Q: What does r2SCAN with semicore states give for an O atom (bonded to 4 In at 2.10 to 2.27 Å) in amorphous In-Ga oxide (In:Ga = 2:1) (defect-free, quenched sample 8) (remark: such values missed their lab check; a learned potential made the glass)?
A: The quadrupole coupling C_Q of ¹⁷O is -1.72 MHz.

Task: estimate the r2SCAN with semicore states result for an O atom (bonded to 1 In, 1 Ga and 2 Zn at 1.85 to 2.23 Å) in amorphous indium gallium zinc oxide with an atomic ratio of In:Ga:Zn = 1:1:2 (melt-quench model no. 7, without defects) (remark: such values missed their lab check; a learned potential made the glass).
Answer: quadrupole coupling C_Q of ¹⁷O -3.15 MHz

Q: What does LAK on r2SCAN geometries give for an O atom (bonded to 2 In and 1 Ga; 2.75 Å from the defect) at interstitial H (charge -1; as H on metal; nearest metals In at 1.8 Å, Zn at 1.9 Å, Ga at 2.3 Å, In at 2.6 Å and In at 3.5 Å) in amorphous indium gallium zinc oxide with an atomic ratio of In:Ga:Zn = 2:3:1 (remark: such values missed their lab check; a learned potential made the glass; usually not the lowest form at this charge; includes a lasting rearrangement of the glass)?
A: The quadrupole coupling C_Q of ¹⁷O is 3.67 MHz.

Q: What does LAK on r2SCAN geometries give for an O atom (bonded to 3 In and 1 Ga; 3.89 Å from the defect) at interstitial H (charge +1; as a hydroxyl; nearest metals In at 2.5 Å, In at 2.7 Å, In at 2.9 Å, In at 3.0 Å and In at 3.1 Å) in non-crystalline In-Ga oxide of metal composition In:Ga = 3:1 (remark: such values missed their lab check; a learned potential made the glass)?
A: The quadrupole coupling C_Q of ¹⁷O is 4.53 MHz.

Task: estimate the LAK on r2SCAN geometries result for an O atom (of a hydroxyl; neighbours Ga at 1.89 Å (which has 4 O), Zn at 2.02 Å (4 O), Zn at 2.20 Å (5 O); H at 1.007 Å; 1.01 Å from the defect) at interstitial H (charge +1; as a hydroxyl; nearest metals Ga at 2.4 Å, Zn at 2.5 Å, Zn at 2.5 Å, Ga at 2.6 Å and Ga at 2.8 Å) in non-crystalline Ga-Zn oxide of metal composition Ga:Zn = 5:1 (remark: such values missed their lab check; a learned potential made the glass).
Answer: quadrupole coupling C_Q of ¹⁷O -3.81 MHz and field-gradient asymmetry η 0.55

Q: What does LAK on r2SCAN geometries give for an O atom (bonded to 3 Ga; 2.93 Å from the defect) at an O vacancy holding one H (charge +1; as H on metal; the missing O was bonded to 1 In, 2 Ga and 1 Zn; nearest metals Ga at 1.8 Å, In at 2.3 Å, Ga at 2.8 Å, Zn at 2.9 Å and Zn at 3.2 Å) in amorphous indium gallium zinc oxide with an atomic ratio of In:Ga:Zn = 1:4:1 (remark: such values missed their lab check; a learned potential made the glass; the sign means little, as η is near 1)?
A: The quadrupole coupling C_Q of ¹⁷O is 4.03 MHz.

Q: What does LAK on r2SCAN geometries give for an O atom (bonded to 3 In and 1 Zn; 2.75 Å from the defect) at an O vacancy holding one H (charge +1; as H on metal; the missing O was bonded to 1 In and 3 Zn; nearest metals Zn at 1.8 Å, Zn at 2.0 Å, In at 2.4 Å, Zn at 2.5 Å and Zn at 3.0 Å) in non-crystalline In-Zn oxide of metal composition In:Zn = 1:3 (remark: such values missed their lab check; a learned potential made the glass)?
A: The quadrupole coupling C_Q of ¹⁷O is -2.52 MHz.

Q: What does LAK on r2SCAN geometries give for an O atom (bonded to 3 In; 2.60 Å from the defect) at interstitial H (charge +1; as a hydroxyl; nearest metals Zn at 2.3 Å, In at 2.4 Å, In at 2.6 Å, In at 2.7 Å and In at 3.5 Å) in amorphous indium gallium zinc oxide with an atomic ratio of In:Ga:Zn = 3:2:1 (remark: such values missed their lab check; a learned potential made the glass)?
A: The quadrupole coupling C_Q of ¹⁷O is 5.79 MHz.

Q: What does r²SCAN give for an O atom (bonded to 1 In and 3 Zn; 3.85 Å from the defect) at interstitial H (charge -1; as a hydroxyl; nearest metals Zn at 2.5 Å, In at 2.8 Å, In at 3.0 Å, In at 3.1 Å and Zn at 3.2 Å) in amorphous indium gallium zinc oxide with an atomic ratio of In:Ga:Zn = 2:1:2 (remark: such values missed their lab check; a learned potential made the glass; metals trap two of the electrons, and in HSE06 such forms are almost never as stable as charge +1)?
A: The quadrupole coupling C_Q of ¹⁷O is 3.23 MHz and the field-gradient asymmetry η is 0.68.

Task: estimate the LAK on r2SCAN geometries result for an O atom (bonded to 2 Ga and 1 Zn at 1.83 to 1.95 Å) (the lower in coupling of 2 such) in non-crystalline Ga-Zn oxide of metal composition Ga:Zn = 1:1 (melt-quench model no. 3, without defects) (remark: such values missed their lab check; a learned potential made the glass).
Answer: quadrupole coupling C_Q of ¹⁷O 3.69 MHz

Task: estimate the LAK on r2SCAN geometries result for an O atom (bonded to 1 In and 3 Zn; 3.98 Å from the defect) at interstitial H (charge -1; as H on metal; nearest metals In at 1.8 Å, Zn at 1.8 Å, Zn at 2.8 Å, Zn at 2.9 Å and Zn at 3.0 Å) in non-crystalline In-Zn oxide of metal composition In:Zn = 1:5 (remark: such values missed their lab check; a learned potential made the glass; usually not the lowest form at this charge).
Answer: quadrupole coupling C_Q of ¹⁷O -2.29 MHz

Q: What does r²SCAN give for an O atom (bonded to 2 Ga and 1 Zn; 3.24 Å from the defect) at an O vacancy holding one H (charge +1; as H on metal; the missing O was bonded to 1 Ga and 3 Zn; nearest metals Zn at 1.6 Å, Ga at 2.3 Å, Zn at 2.5 Å, Ga at 3.0 Å and Zn at 3.2 Å) in amorphous In-Ga-Zn oxide (In:Ga:Zn = 1:3:6) (remark: such values missed their lab check; a learned potential made the glass)?
A: The quadrupole coupling C_Q of ¹⁷O is 4.49 MHz and the field-gradient asymmetry η is 0.61.